First-principles data

| formula | symmetry | case | method | remark | result |
|---|---|---|---|---|---|
| AlZn$_2$Pd$_3$Zr$_3$ | Amm2 | neutral zirconium vacancy (site 2 of 2), 27-atom cell | GGA-PBEsol | doubtful: it relaxed to a cell whose proportions differ from the given one's by over 8% | density of electronic states g(E) within roughly 0.4 eV on either side of the Fermi level 0.715 states/eV per atom |
| NiMoSrP$_2$ | I-4m2 | - | HISS | - | density of electronic states g(E) within roughly 0.4 eV on either side of the Fermi level 0.334 states/eV per atom |
| PtZr$_4$Si | P4/mcc | neutral native platinum interstitial, 24-atom cell | rev-vdW-DF2 | - | density of electronic states g(E) within roughly 0.4 eV on either side of the Fermi level 0.934 states/eV per atom |
| In$_3$Zn$_3$Zr$_2$ | Pmmm | hafnium atom occupying a zirconium lattice site, 1 in 8 | HSE06 | - | density of electronic states g(E) within roughly 0.4 eV on either side of the Fermi level 0.240 states/eV per atom |
| HfZrSn2Se8 | P-1 | - | vdW-DF-C09 | - | density of electronic states g(E) within roughly 0.4 eV on either side of the Fermi level 0.355 states/eV per atom; formation energy referenced to the P-1 phases of HfSnSe$_4$ and ZrSnSe$_4$ 0.024 meV/atom |
| AlCo$_4$Y | P-6m2 | platinum atom occupying a cobalt lattice site (6-fold site), 1 in 24 | r²SCAN | - | density of electronic states g(E) within roughly 0.4 eV on either side of the Fermi level 0.767 states/eV per atom; spin polarization near the Fermi level -49.68 %; net spin magnetic moment per cell 32.15 μ_B; largest on-site spin moment 1.824 μ_B |
| Ru$_2$LaSb$_2$ | P4/nmm | neutral ruthenium vacancy (5-fold site), 30-atom cell | HSE06 | - | density of electronic states g(E) within roughly 0.4 eV on either side of the Fermi level 0.436 states/eV per atom |
| Hg$_2$Cd$_5$MgTe$_8$ | Pm | neutral tellurium vacancy (site 5 of 8), 32-atom cell | LDA | - | density of electronic states g(E) within roughly 0.4 eV on either side of the Fermi level 0.254 states/eV per atom |
| SnZnY$_2$ | P-1 | - | HSE06 | - | density of electronic states g(E) within roughly 0.4 eV on either side of the Fermi level 0.674 states/eV per atom |
| Ta$_2$Hf$_2$CN$_3$ | P-3m1 | niobium atom occupying a tantalum lattice site, 1 in 8 | optPBE-vdW | - | density of electronic states g(E) within roughly 0.4 eV on either side of the Fermi level 0.319 states/eV per atom |
| GaSc$_2$YN | P4/mmm | neutral yttrium-on-scandium antisite, 30-atom cell | HSE06 | - | density of electronic states g(E) within roughly 0.4 eV on either side of the Fermi level 0.380 states/eV per atom |
| ScZr3Zn8 | P3m1 | neutral Zr vacancy (next to 1 Sc, 12 Zn and 3 Zr), 36-atom cell | HSE06 | - | density of electronic states g(E) within roughly 0.4 eV on either side of the Fermi level 0.683 states/eV per atom |